First-principles data

With PET-OMAD-S (machine-learned potential), we obtain for Mg₂CrSO₈ in Amm2 a modulus of rigidity (Hill average) of 45.21 GPa, a Young's modulus E in the Hill approximation of 110.1 GPa, a maximum zone-centre phonon frequency ω_max of the modelled cell of 1177 cm⁻¹, a mixing energy relative to MgCrO₄ and MgSO₄ in the Cmcm structure of 8.988 meV per atom, a ν_VRH of 0.218 and an aggregate compressional wave velocity VP of 6.356 km/s.
With PET-OMAD-S (machine-learned potential), we obtain for AgCuAl2Se4 in I-42m a modulus of rigidity (Hill average) of 22.15 GPa, a Young's modulus E in the Hill approximation of 59.63 GPa, an elastic modulus C11 of 82.70 GPa, an elastic modulus C12 of 56.94 GPa, an elastic modulus C13 of 54.41 GPa and an elastic modulus C33 of 85.12 GPa.
Calculations on FrTlIBr in P2/m with GGA-PBEsol yield a modulus of rigidity (Hill average) of 5.61 GPa, a Young's modulus E in the Hill approximation of 14.92 GPa, a maximum zone-centre phonon frequency ω_max of the modelled cell of 76.37 cm⁻¹, a mixing energy relative to FrTlBr₂ and FrTlI₂ in the R3̄m structure of 15.41 meV per atom, a ν_VRH of 0.329 and an aggregate compressional wave velocity VP of 1.955 km/s.
Calculations on CsK₂Cu₃As₂ in R3̄m with PET-OMat-S (machine-learned potential) yield a modulus of rigidity (Hill average) of 11.03 GPa, a Young's modulus E in the Hill approximation of 28.54 GPa, an elastic modulus C11 of 35.75 GPa, an elastic modulus C12 of 13.35 GPa, an elastic modulus C13 of 18.22 GPa and an elastic modulus C33 of 37.69 GPa.
With PET-OMAD-S (machine-learned potential), we obtain for Cd₂MgSeTe₂ in Imm2 a modulus of rigidity (Hill average) of 13.17 GPa, a Young's modulus E in the Hill approximation of 35.74 GPa, a ν_VRH of 0.357, an aggregate compressional wave velocity VP of 3.402 km/s, a S-wave velocity of the polycrystalline material of 1.605 km/s and a Debye temperature from elastic constants of 170.2 K.
Calculations on FrTl₂NbSe₃S in Cm with PET-MAD-S 1.6 (machine-learned potential) yield a modulus of rigidity (Hill average) of 5.97 GPa, a Young's modulus E in the Hill approximation of 16.19 GPa, a maximum zone-centre phonon frequency ω_max of the modelled cell of 425.5 cm⁻¹, a mixing energy relative to FrTl₂NbS₄ and FrTl₂NbSe₄ in the I4̄2m structure of -7.959 meV per atom, a ν_VRH of 0.357 and an aggregate compressional wave velocity VP of 2.119 km/s.
Calculations on V₃Mo₅ in Im3̄m with PET-OMat-S (machine-learned potential) yield a modulus of rigidity (Hill average) of 71.65 GPa, a Young's modulus E in the Hill approximation of 194.6 GPa, an elastic modulus C11 of 378.8 GPa, an elastic modulus C12 of 154.0 GPa, an elastic modulus C44 of 52.57 GPa and a ν_VRH of 0.358.
Calculations on Sc2Mn3RuSi4 in C222 with MACE-MPA-0 (machine-learned potential) yield a modulus of rigidity (Hill average) of 64.47 GPa, a Young's modulus E in the Hill approximation of 164.1 GPa, a maximum zone-centre phonon frequency ω_max of the modelled cell of 429.2 cm⁻¹, a mixing energy relative to ScMn₂Si₂ and ScRu₂Si₂ in the I4/mmm structure of 4.989 meV per atom, a ν_VRH of 0.273 and an aggregate compressional wave velocity VP of 6.327 km/s.
Calculations on Cs₂MgBrClI₂ in Immm with DFT-LDA yield a modulus of rigidity (Hill average) of 6.67 GPa, a Young's modulus E in the Hill approximation of 18.11 GPa, a ν_VRH of 0.357, an aggregate compressional wave velocity VP of 2.595 km/s and a S-wave velocity of the polycrystalline material of 1.223 km/s.
Calculations on Ta₂NbHfN₄ in Pmm2 with PET-OMat-S (machine-learned potential) yield a modulus of rigidity (Hill average) of 207.4 GPa, a Young's modulus E in the Hill approximation of 507.8 GPa, a ν_VRH of 0.224, an aggregate compressional wave velocity VP of 6.755 km/s, a S-wave velocity of the polycrystalline material of 4.028 km/s and a Debye temperature from elastic constants of 593.4 K.
Calculations on Ba₄ZnIn in P4/mmm with PET-MAD-S 1.6 (machine-learned potential) yield a modulus of rigidity (Hill average) of 9.05 GPa, a Young's modulus E in the Hill approximation of 22.34 GPa, an elastic modulus C11 of 30.36 GPa, an elastic modulus C12 of 5.20 GPa, an elastic modulus C13 of 9.93 GPa and an elastic modulus C33 of 17.65 GPa.
Calculations on AlNiP in I4/mmm with PET-OMat-S (machine-learned potential) yield a modulus of rigidity (Hill average) of 29.90 GPa, a Young's modulus E in the Hill approximation of 82.89 GPa, an elastic modulus C11 of 176.0 GPa, an elastic modulus C12 of 56.59 GPa, an elastic modulus C13 of 99.93 GPa and an elastic modulus C33 of 283.2 GPa.
Calculations on ordered BiTeI₀.₇₅Cl₀.₂₅ in Cm with rVV10 yield a modulus of rigidity (Hill average) of 11.44 GPa, a Young's modulus E in the Hill approximation of 29.31 GPa, a ν_VRH of 0.280 and a directional harmonic mean hole mass ⟨1/mh*⟩⁻¹ of 0.614 m_0.
With PET-MAD-S 1.6 (machine-learned potential), we obtain for CuPdAg₄ in C2/m a modulus of rigidity (Hill average) of 42.38 GPa, a Young's modulus E in the Hill approximation of 111.8 GPa, a ν_VRH of 0.320, an aggregate compressional wave velocity VP of 3.925 km/s, a S-wave velocity of the polycrystalline material of 2.022 km/s and a Debye temperature from elastic constants of 267.2 K.
With PET-OMat-S (machine-learned potential), we obtain for Ti₂NbZn in I4/mmm a modulus of rigidity (Hill average) of 54.39 GPa, a Young's modulus E in the Hill approximation of 142.4 GPa, an elastic modulus C11 of 169.7 GPa, an elastic modulus C12 of 114.3 GPa, an elastic modulus C13 of 86.99 GPa and an elastic modulus C33 of 201.1 GPa.
Calculations on TiCo₃B in Pm3̄m with BEEF-vdW yield a modulus of rigidity (Hill average) of 105.0 GPa, a Young's modulus E in the Hill approximation of 269.9 GPa, an elastic modulus C11 of 438.5 GPa, an elastic modulus C12 of 95.95 GPa, an elastic modulus C44 of 74.78 GPa and a ν_VRH of 0.286.
Calculations on K₄ZnSb₂ in R3̄m with GGA-PBEsol yield a modulus of rigidity (Hill average) of 5.80 GPa, a Young's modulus E in the Hill approximation of 15.24 GPa, an elastic modulus C11 of 24.59 GPa, an elastic modulus C12 of 7.79 GPa and an elastic modulus C13 of 5.92 GPa.
With GGA-PBEsol, we obtain for ordered KNa₀.₅Li₀.₅Te₀.₅Se₀.₅ in I2₁2₁2₁ a modulus of rigidity (Hill average) of 10.99 GPa, a Young's modulus E in the Hill approximation of 28.07 GPa, a maximum zone-centre phonon frequency ω_max of the modelled cell of 289.6 cm⁻¹, a mixing energy relative to K₂NaLiTe₂ and K₂NaLiSe₂ in the P4̄m2 structure of 10.61 meV per atom, a ν_VRH of 0.277 and an aggregate compressional wave velocity VP of 3.451 km/s.
Calculations on ordered BeCd₀.₅Hg₀.₅Se₂ in I4̄ with MACE-MPA-0+D3(BJ) (machine-learned potential) yield a modulus of rigidity (Hill average) of 26.18 GPa, a Young's modulus E in the Hill approximation of 69.17 GPa, an elastic modulus C11 of 95.99 GPa, an elastic modulus C12 of 55.51 GPa, an elastic modulus C13 of 53.15 GPa and an elastic modulus C33 of 72.02 GPa.
With PET-OMAD-S (machine-learned potential), we obtain for Al6PAs4Sb in P3m1 a modulus of rigidity (Hill average) of 32.56 GPa, a Young's modulus E in the Hill approximation of 83.96 GPa, an elastic modulus C11 of 110.8 GPa, an elastic modulus C12 of 48.94 GPa, an elastic modulus C13 of 36.40 GPa and an elastic modulus C33 of 132.8 GPa.
With SevenNet-0 (machine-learned potential), we obtain for ZrV2NbN4 in P4/mmm (remark: not the ground state) a modulus of rigidity (Hill average) of 54.15 GPa, a Young's modulus E in the Hill approximation of 154.1 GPa, an elastic modulus C11 of 403.8 GPa, an elastic modulus C12 of 347.3 GPa, an elastic modulus C13 of 212.4 GPa and an elastic modulus C33 of 683.5 GPa.
Calculations on SrZnO₂ in P3₁21 with SevenNet-l3i5 (machine-learned potential) yield a modulus of rigidity (Hill average) of 29.10 GPa, a Young's modulus E in the Hill approximation of 78.81 GPa, an elastic modulus C11 of 136.1 GPa, an elastic modulus C12 of 84.05 GPa, an elastic modulus C13 of 64.23 GPa and an elastic modulus C33 of 119.9 GPa.
Calculations on ordered AuSeBr₀.₂₅Cl₀.₇₅ in P1 with rVV10 yield a modulus of rigidity (Hill average) of 8.81 GPa, a Young's modulus E in the Hill approximation of 23.47 GPa, a maximum zone-centre phonon frequency ω_max of the modelled cell of 315.6 cm⁻¹, a mixing energy relative to AuSeCl and AuSeBr in the P1̄ structure of 0.543 meV per atom, a ν_VRH of 0.331 and an aggregate compressional wave velocity VP of 2.319 km/s.
Calculations on ordered Cd₀.₂₅Hg₀.₂₅Zn₀.₅Te in P3m1 with GGA-PBEsol yield a modulus of rigidity (Hill average) of 17.24 GPa, a Young's modulus E in the Hill approximation of 45.82 GPa, an elastic modulus C11 of 66.89 GPa, an elastic modulus C12 of 33.91 GPa and an elastic modulus C13 of 28.44 GPa.